Crystal  Case  Method  Lowest energy change on exchanging the positions of two dissimilar atoms [eV]
L12 Cu3Al  elements: metals  r2SCAN  0.52